Simulation summary

At the optB88-vdW//r²SCAN+rVV10 level, the reaction Ru(tmm)(CO)3 → Ru(tmm)(CO)2* + CO (Ru(tmm)(CO)3 = tricarbonyl(trimethylenemethane)ruthenium) at a full inhibitor layer of pivalic acid (bound by tBuCOOH + OH* → C5H9O2* + H2O; 0.7 per nm²) on methylated amorphous SiO2 (a model of SiOCH), with 2.8 Si-CH3 and 1.4 OH per nm² (1.45 nm² cell) (remark: not checked against measurements; one patch of a glass that a learned potential made; the slab may have a lower form) shows a reaction energy to the fully separated products, referenced to the separated reactants of 1.08 eV.

At the r²SCAN with semicore states level, a Zn atom (bonded to 5 O at 1.98 to 2.15 Å) in InGaZnO4 in the amorphous state (defect-free, quenched sample 6) (remark: such values missed their lab check; a learned potential made the glass) shows a ⁶⁷Zn quadrupole coupling C_Q (eQV_zz/h) of 15.4 MHz.

At the PBEsol on r²SCAN+rVV10 geometries level, a free-standing (110) film of 8 cation layers cut from monoclinic (P21/c) HfO2 (with 1 HF taken up on each face per 38 Å² cell) (remark: not checked against measurements; sensitive to the arrangement of H) shows a magnitude of the vacuum-level offset between the two faces of 0.00 eV.

According to rev-vdW-DF2, B in place of one Ni atom in the top plane of the Ni-terminated δ-Ni2Si(100) surface (axes b < a < c) (remark: this method missed its lab check on pure metals) has an energy of segregation from the corresponding site 4.4 Å deep to this site (negative if favorable) of -1.82 eV.